Computed values

Within ωB97X-D3(BJ), the gas-phase abstraction reaction of YCl3 with SiH3 to give YCl2 and SiH3Cl is found to have a q_Hirshfeld(Y) in product 1 of 0.60 e, a d(Si–Cl) of the new bond in the second product of 2.05 Å, a second-product Mayer bond order for the newly created Si–Cl bond of 1.13 and a Hirshfeld charge of the silicon atom in the second product of 0.34 e.